Simulation summary

Q: What does DFT-HSE06 give for a Vac_Ge-Vac_Si pair in zincblende SiGe (an ordered alloy, charge -3, spin 1/2, about C1 symmetry, nucleus: Ge with 3 Si at 2.42 to 2.45 Å, 3.41 Å from the atom with the most spin) (remark: sensitive to the k-mesh; the isotropic part lacks core polarization)?
A: The a_iso(⁷³Ge) is -112 MHz and the anisotropic ⁷³Ge hyperfine coupling constant b (A∥ = a + 2b) is -5.10 MHz.

Task: estimate the DD-PBE0 on HSE06 geometries result for a Vac_Ge-O_i pair in Ge (at the measured lattice, charge -1, spin 1/2, about Cs symmetry, nucleus: Ge with 4 Ge at 2.47 to 2.55 Å, 2.55 Å from the atom with the most spin) (remark: probably depends on the cell's size; sensitive to the k-mesh; the isotropic part lacks core polarization).
Answer: a_iso(⁷³Ge) -28.2 MHz and anisotropic ⁷³Ge hyperfine coupling constant b (A∥ = a + 2b) -1.57 MHz

Q: What does PBEsol on HSE06 geometries give for the Vac_O defect in rutile GeO2 (P4_2/mnm) (charge +1, spin 1/2, about C2v symmetry, nucleus: Ge with 5 O at 1.82 to 1.90 Å, with the most spin, mean of 2 alike) (remark: this charge is never the stable one; the isotropic part lacks core polarization)?
A: The a_iso(⁷³Ge) is -181 MHz and the anisotropic ⁷³Ge hyperfine coupling constant b (A∥ = a + 2b) is -5.34 MHz.

Task: estimate the PBEsol on HSE06 geometries result for the Ge_N defect in beta-Si3N4 (charge 0, spin 1/2, on the N site with 3 Si at a mean 1.73 Å, about C3h symmetry, nucleus: Ge with 3 Si at 2.14 Å, part of the defect and with the most spin) (remark: this charge is never the stable one; the isotropic part lacks core polarization).
Answer: a_iso(⁷³Ge) -11.4 MHz and anisotropic ⁷³Ge hyperfine coupling constant b (A∥ = a + 2b) -32.8 MHz